r2SCAN gives NbFeAs in F-43m an electrons per atom (filled shells, Nb 4d) of 4.3, a band centre from the valence band top (filled shells, Nb 4d) of -2.46 eV, an electrons per atom (filled shells, Fe 3d) of 7.1, a band centre from the valence band top (filled shells, Fe 3d) of -1.48 eV, an electrons per atom (filled shells, As 4s) of 1.5 and a band centre from the valence band top (filled shells, As 4s) of -11.94 eV.
r2SCAN gives LaFeZn11 in C2/m an electrons per atom (filled shells, La 5d) of 3.4, a band centre from the Fermi level (filled shells, La 5d) of -2.18 eV, an electrons per atom (filled shells, La 4f) of 0.2, a band centre from the Fermi level (filled shells, La 4f) of -1.81 eV, an electrons per atom (filled shells, Fe 3d) of 6.9 and a band centre from the Fermi level (filled shells, Fe 3d) of -2.71 eV.
r²SCAN+rVV10 gives Au2SeBr3 in P-1 an electrons per atom (filled shells, Au 5d) of 9.4, a band centre from the valence band top (filled shells, Au 5d) of -3.57 eV, an electrons per atom (filled shells, Se 4p) of 4.0, a band centre from the valence band top (filled shells, Se 4p) of -3.85 eV, an electrons per atom (filled shells, Br 4p) of 5.3 and a band centre from the valence band top (filled shells, Br 4p) of -2.60 eV.
r2SCAN gives Ni2GaP in P21/c an electrons per atom (filled shells, Ni 3d) of 8.8, a band centre from the Fermi level (filled shells, Ni 3d) of -2.73 eV, an electrons per atom (filled shells, Ga 4s) of 1.3, a band centre from the Fermi level (filled shells, Ga 4s) of -6.95 eV, an electrons per atom (filled shells, Ga 4p) of 2.2 and a band centre from the Fermi level (filled shells, Ga 4p) of -4.32 eV.
r²SCAN+U gives BaMn2O3 in Immm an electrons per atom (filled shells, Ba 5p) of 5.9, a band centre from the valence band top (filled shells, Ba 5p) of -12.38 eV, an electrons per atom (filled shells, Mn 3d) of 5.2, a band centre from the valence band top (filled shells, Mn 3d) of -2.81 eV, an electrons per atom (filled shells, O 2p) of 5.3 and a band centre from the valence band top (filled shells, O 2p) of -3.35 eV.
r²SCAN+U+rVV10 gives CsTlFeBr4 in P21/m an electrons per atom (filled shells, Cs 5p) of 6.0, a band centre from the valence band top (filled shells, Cs 5p) of -7.42 eV, an electrons per atom (filled shells, Tl 6s) of 2.0, a band centre from the valence band top (filled shells, Tl 6s) of -3.87 eV, an electrons per atom (filled shells, Tl 6p) of 0.8 and an electrons per atom (filled shells, Fe 3d) of 6.3.
r²SCAN+rVV10 predicts that La2U2Se9 in Pmma has an electrons per atom (filled shells, Se 4p) of 4.3 and a band centre from the Fermi level (filled shells, Se 4p) of -2.91 eV.
r²SCAN+rVV10 predicts that SrMgSnBr6 in P42nm has an electrons per atom (filled shells, Sn 5s) of 2.0, a band centre from the valence band top (filled shells, Sn 5s) of -4.76 eV, an electrons per atom (filled shells, Sn 5p) of 1.4, an electrons per atom (filled shells, Br 4p) of 5.6 and a band centre from the valence band top (filled shells, Br 4p) of -2.09 eV.
r²SCAN+rVV10 gives V2SeS3 in Pm an electrons per atom (filled shells, V 3d) of 3.7, a band centre from the Fermi level (filled shells, V 3d) of -2.79 eV, an electrons per atom (filled shells, Se 4p) of 4.3, a band centre from the Fermi level (filled shells, Se 4p) of -3.01 eV, an electrons per atom (filled shells, S 3p) of 4.5 and a band centre from the Fermi level (filled shells, S 3p) of -3.55 eV.
r²SCAN+rVV10 predicts that Rb5AtCl4 in C2/m has an electrons per atom (filled shells, Rb 4p) of 6.0, a band centre from the valence band top (filled shells, Rb 4p) of -9.75 eV, an electrons per atom (filled shells, At 6p) of 5.7, a band centre from the valence band top (filled shells, At 6p) of -0.57 eV, an electrons per atom (filled shells, Cl 3p) of 5.8 and a band centre from the valence band top (filled shells, Cl 3p) of -1.80 eV.
r2SCAN gives Ag4Au4In in I4/mmm an electrons per atom (filled shells, In 5p) of 2.6 and a band centre from the Fermi level (filled shells, In 5p) of -3.76 eV.
r²SCAN+rVV10 predicts that Tl2PuSe3 in C2/m has an electrons per atom (filled shells, Se 4p) of 4.4 and a band centre from the valence band top (filled shells, Se 4p) of -2.11 eV.
r2SCAN predicts that Y2NiRuGa4 in Amm2 has an electrons per atom (filled shells, Ga 4s) of 1.1, a band centre from the Fermi level (filled shells, Ga 4s) of -6.65 eV, an electrons per atom (filled shells, Ga 4p) of 2.2 and a band centre from the Fermi level (filled shells, Ga 4p) of -2.90 eV.
r2SCAN predicts that ScInAl in P-6m2 has an electrons per atom (filled shells, Sc 3d) of 2.0, a band centre from the Fermi level (filled shells, Sc 3d) of -1.69 eV, an electrons per atom (filled shells, In 5s) of 1.0, a band centre from the Fermi level (filled shells, In 5s) of -6.79 eV, an electrons per atom (filled shells, In 5p) of 2.4 and a band centre from the Fermi level (filled shells, In 5p) of -3.46 eV.
r2SCAN gives PtCu6Ga2 in C2/c an electrons per atom (filled shells, Pt 5d) of 9.1, a band centre from the Fermi level (filled shells, Pt 5d) of -3.87 eV, an electrons per atom (filled shells, Cu 3d) of 9.8, a band centre from the Fermi level (filled shells, Cu 3d) of -3.08 eV, an electrons per atom (filled shells, Ga 4s) of 1.3 and a band centre from the Fermi level (filled shells, Ga 4s) of -7.19 eV.
r2SCAN predicts that La2Sc3Sn4 in P21/c has an electrons per atom (filled shells, La 5d) of 2.2, a band centre from the Fermi level (filled shells, La 5d) of -2.01 eV, an electrons per atom (filled shells, La 4f) of 0.1, a band centre from the Fermi level (filled shells, La 4f) of -1.30 eV, an electrons per atom (filled shells, Sc 3d) of 1.7 and a band centre from the Fermi level (filled shells, Sc 3d) of -1.41 eV.
r2SCAN predicts that Ba2SrAu6 in P6/mmm has an electrons per atom (filled shells, Ba 5p) of 6.0, a band centre from the Fermi level (filled shells, Ba 5p) of -13.91 eV, an electrons per atom (filled shells, Au 5d) of 9.8 and a band centre from the Fermi level (filled shells, Au 5d) of -4.42 eV.
r2SCAN predicts that Sc4Nb2Sn3C3 in C2/c has an electrons per atom (filled shells, Sn 5p) of 2.8, a band centre from the Fermi level (filled shells, Sn 5p) of -2.91 eV, an electrons per atom (filled shells, C 2p) of 3.3 and a band centre from the Fermi level (filled shells, C 2p) of -3.18 eV.
r²SCAN+rVV10 predicts that C20H30Cl2MnN8O4 in P-1 has an electrons per atom (filled shells, N 2p) of 2.9, a band centre from the valence band top (filled shells, N 2p) of -7.00 eV, an electrons per atom (filled shells, H 1s) of 0.6, a band centre from the valence band top (filled shells, H 1s) of -6.38 eV, an electrons per atom (filled shells, Cl 3p) of 5.7 and a band centre from the valence band top (filled shells, Cl 3p) of -2.73 eV.
r2SCAN gives UPdIn in P-62m an electrons per atom (filled shells, In 5s) of 1.1, a band centre from the Fermi level (filled shells, In 5s) of -5.79 eV, an electrons per atom (filled shells, In 5p) of 2.0 and a band centre from the Fermi level (filled shells, In 5p) of -2.45 eV.
r2SCAN gives NbFeNiAl in F-43m an electrons per atom (filled shells, Nb 4d) of 4.4, a band centre from the Fermi level (filled shells, Nb 4d) of -2.90 eV, an electrons per atom (filled shells, Fe 3d) of 6.9, a band centre from the Fermi level (filled shells, Fe 3d) of -1.71 eV, an electrons per atom (filled shells, Ni 3d) of 8.7 and a band centre from the Fermi level (filled shells, Ni 3d) of -2.74 eV.
r2SCAN predicts that PdAg in C2/m has an electrons per atom (filled shells, Pd 4d) of 9.5, a band centre from the Fermi level (filled shells, Pd 4d) of -2.00 eV, an electrons per atom (filled shells, Ag 4d) of 9.8 and a band centre from the Fermi level (filled shells, Ag 4d) of -4.30 eV.
r²SCAN+U predicts that LiPu4F10 in P-1 has an electrons per atom (filled shells, Pu 6d) of 0.8, a band centre from the Fermi level (filled shells, Pu 6d) of -8.54 eV, an electrons per atom (filled shells, Pu 5f) of 5.8, a band centre from the Fermi level (filled shells, Pu 5f) of -1.03 eV, an electrons per atom (filled shells, F 2p) of 5.5 and a band centre from the Fermi level (filled shells, F 2p) of -8.10 eV.
r²SCAN+rVV10 predicts that CsRbPdCl4 in Pmmm has an electrons per atom (filled shells, Cs 5p) of 6.0, a band centre from the valence band top (filled shells, Cs 5p) of -6.64 eV, an electrons per atom (filled shells, Rb 4p) of 6.0, a band centre from the valence band top (filled shells, Rb 4p) of -9.13 eV, an electrons per atom (filled shells, Pd 4d) of 8.8 and a band centre from the valence band top (filled shells, Pd 4d) of -1.37 eV.